Within optB88-vdW//r²SCAN+rVV10, the reaction Ru(EtCp)(NC4H4) → C11H12NRu* + H* (by C-H scission; Ru(EtCp)(NC4H4) = (ethylcyclopentadienyl)(pyrrolyl)ruthenium) on bare Mo(110) (1.12 nm² cell) (remark: not checked against measurements) is found to have a reaction energy to the adsorbed products relative to the separated reactants (annealed surface) of -4.89 eV.
Within RPBE//rev-vdW-DF2, the CHCHCHC* fragmentation step giving CHCHC* + CH* on an Ru(10-11) slab (remark: not checked against measurements) is found to have a ΔE_r (each adsorbed species calculated separately) of -0.47 eV.
The reaction HfCl4 → HfCl3* + Cl* at a full inhibitor layer of (dimethylamino)trimethylsilane (bound by SiMe3(NMe2) → SiC4H12N* + CH3*; 0.9 per nm²) on bare noncrystalline Al2O3 (lateral cell area: 1.11 nm²) was studied in HSE06-D3(BJ)//r²SCAN+rVV10 (remark: not checked against measurements; in the adsorbed product the ligand only bridges to the surface; one patch of a glass that a learned potential made), where its reaction energy to the adsorbed products, relative to the separated reactants equals -1.97 eV.
Within RPBE//rev-vdW-DF2, the reaction MoI4* + SiCl3* → MoI3* + SiCl3I* on Si-terminated hexagonal MoSi2(10-11) (remark: this method puts whole depositions too far uphill; the surface itself rearranges) is found to have a ΔE_r (each adsorbed species calculated separately) of 0.05 eV.